First-principles data

r2SCAN+D3(BJ)-ATM run on Cs2AsOF5 (I4mm) finished: lowest optical phonon at the zone centre (negative if imaginary) = 62.56 cm⁻¹, mean electronic relative permittivity = 2.123, long-wavelength refractive index (mean over directions) = 1.457, birefringence (extraordinary less ordinary index) = 0.006
DFT-PBEsol run on ordered Mg0.25Hg0.25Zn0.5S (R3m) finished: volume = 21.5 Å³/atom
DD-r2SCANH run on magnesium thiogallate (P-42m) finished: computed band gap = 3.93 eV
PET-MAD-S 1.6 (machine-learned potential) run on BeCd3Te3S (Cm) finished: lowest optical phonon at the zone centre (negative if imaginary) = 47.12 cm⁻¹